{"formula": "supported Nb_3 cluster on bare m-HfO₂(-111)", "case": "putative global minimum, unreacted with the surface", "xc": "PBEsol", "remark": "the same calculation in r2SCAN+rVV10 missed its lab check", "formation energy per atom relative to the bulk metal [eV]": 2.33}
{"formula": "wurtzite GaN", "sg": "P6₃mc, #186", "case": "Al–B complex (Al_Ga–B_Ga), charge +1, spin 1/2, about Cs symmetry, nucleus: B with 3 N at 1.53 Å, part of the defect, 2.77 Å from the atom with the most spin", "xc": "HSE06", "remark": "in a test radical the isotropic part was over 25% off the all-electron value", "A(¹¹B) principal value (smallest in magnitude) [MHz]": -0.62, "intermediate-magnitude principal value of A(¹¹B) [MHz]": -0.68, "largest-magnitude principal value of the ¹¹B hyperfine tensor [MHz]": 1.38, "core-polarization contribution to the ¹¹B isotropic hyperfine coupling constant [MHz]": 0.86}
{"formula": "4H-SiC(000-1), with one H on each top C atom, after adsorbing 6.1 O per nm²", "case": "reaction 1/2 O2(g) → O(surface), 0.98 nm² cell", "xc": "HSE06//r2SCAN+rVV10", "remark": "r2SCAN+rVV10 missed its lab check on metals; a rebuilt layer, which a real surface needn't reach; on the hexagonally stacked one of this polytype's two terraces; this coverage is unstable against its neighbours, or a lower structure was missed", "integral reaction energy at this coverage, averaged from zero coverage [eV]": -2.25, "mean energy change of the reaction on going from 2.0 nm⁻² to this coverage [eV]": -2.39}
{"formula": "monoclinic-phase HfO₂(001) capacitor with Ti₃AlC(001) electrodes", "case": "O atom (bonded to 2 Hf at 2.02 to 2.05 Å and 1 Y at 2.27 Å; bonded to the added Y; 4.8 Å into the monoclinic HfO2(001) from the electrode's outer plane) at Y on Hf's site (2.9 Å into the monoclinic HfO2(001) from the electrode's outer plane) in a stack", "xc": "r2SCAN", "remark": "one small model of the interface; the stack's own moments are left out", "Bader charge on O in the ground state [e]": -1.35, "on-site electron population difference, core-hole state minus ground state, in bands within ~1 eV of EF": 0.00}